The (112̄0) surface plane of hexagonal CaZnGe (P6₃/mmc) (4.2 Å film) was studied in PET-OMat-S (machine-learned potential), where its surface energy per unit area equals 0.88 J m⁻².

The (11-20) surface of Sc2HfIr2 (P-3m1) (6.7 Å film) was studied in vdW-DF3-opt2 (remark: doubtful: it includes the strain energy of another functional's geometry), where its surface energy per unit area equals 1.86 J m⁻².

Within r2SCAN, the (10-10) surface of Zr2TiAl3 (P63/mmc) (14.0 Å film) is found to have a surface energy per unit area of 1.73 J m⁻².

Within PBEsol, the (010) surface plane of orthorhombic Pb₂CdSeTe₂ (Imm2) (12.4 Å film) is found to have a surface energy per unit area of 0.18 J m⁻².

The (100) surface plane of monoclinic Sc₅GeTe₅ (C2/m) (18.1 Å film) was studied in r2SCAN, where its surface energy per unit area equals 0.96 J m⁻².

Within r²SCAN+D3(BJ)+SOC, the (0001) surface plane of trigonal Ca₂Pd₆Sn (P3̄m1) (11.9 Å film) is found to have a surface energy per unit area of 1.31 J m⁻².

The (101̄0) surface plane of hexagonal Sc₃Pt₂Ga₃ (P6̄2m) (18.3 Å film) was studied in PBEsol, where its surface energy per unit area equals 1.72 J m⁻².

Within EAM (force field), the (10-10) surface of Co5Al (P-62m) (3.7 Å film) is found to have a surface energy per unit area of 2.29 J m⁻².

The (110) surface plane of zincblende zinc polonide (20.0 Å film) was studied in HSE06, where its surface energy per unit area equals 0.20 J m⁻².

The (010) surface plane of orthorhombic Rh₂B (Pnma) (5.7 Å film) was studied in HSE06 (remark: doubtful: it includes the strain energy of another functional's geometry), where its surface energy per unit area equals 1.96 J m⁻².

The (001) surface of ScSi (Pnma) (7.9 Å film) was studied in PBEsol, where its surface energy per unit area equals 1.97 J m⁻².

Within HSE12, the (11-20) surface of BaVRuO6 (P312) (5.1 Å film) (remark: not the ground state; doubtful: it includes the strain energy of another functional's geometry) is found to have a surface energy per unit area of 0.20 J m⁻².